Computed values

Crystal	Symmetry	Case	Functional	Result	experimental value
YCu4In	F-43m, No. 216	-	r2SCAN	density 8.201 g/cm³; mean distance to the nearest neighbour 2.681 Å; lattice constant a 7.185 Å; mean distance from Cu to its 6 nearest neighbours 2.540 Å	-
Cu2AlInBr8	C2, No. 5	1 + 1 superlattice	HSE06	density 3.734 g/cm³; mean distance to the nearest neighbour 2.410 Å; lattice constant a 8.667 Å; lattice constant b 10.73 Å; lattice constant c 8.682 Å; β of the conventional cell 90.16 °	-
TaNb2In	P2/m, No. 10	1 + 1 superlattice	r2SCAN	density 10.30 g/cm³; mean distance to the nearest neighbour 2.788 Å; lattice constant a 5.608 Å; lattice constant b 5.294 Å; lattice constant c 7.855 Å; β of the conventional cell 92.91 °	-
MnFeCo2Ge2	Pmc2_1, No. 26	1 + 1 superlattice	r2SCAN	density 8.197 g/cm³; mean distance to the nearest neighbour 2.373 Å; lattice constant a 3.859 Å; lattice constant b 6.907 Å; lattice constant c 5.684 Å; mean distance from Mn to its 13 nearest neighbours 2.724 Å	-
Cr2CN	P-6m2, No. 187	1 + 1 superlattice	r2SCAN	density 6.602 g/cm³; mean distance to the nearest neighbour 2.024 Å; lattice constant a 2.702 Å; lattice constant c 5.170 Å; mean distance from N to its 6 nearest neighbours 2.023 Å; mean distance from C to its 6 nearest neighbours 2.029 Å	-
Ru3AsP	P3m1, No. 156	1 + 1 superlattice	r2SCAN	density 9.345 g/cm³; mean distance to the nearest neighbour 2.361 Å; lattice constant a 3.869 Å; lattice constant c 5.608 Å; mean distance from P to its 7 nearest neighbours 2.423 Å; mean distance from As to its 7 nearest neighbours 2.466 Å	-
RbCN	R3m, No. 160	-	HSE06	density 2.732 g/cm³; mean distance to the nearest neighbour 1.792 Å; lattice constant a 5.616 Å; lattice constant c 7.442 Å; mean distance from Rb to its 8 nearest neighbours 3.266 Å	RbCN (cubic, Fm-3m): density 2.32 g/cm³
K2AlInSb2	P2_1/m, No. 11	4 + 4 superlattice	HSE06	density 3.672 g/cm³; mean distance to the nearest neighbour 3.008 Å; lattice constant a 8.133 Å; lattice constant b 4.597 Å; lattice constant c 22.75 Å; β of the conventional cell 99.59 °	-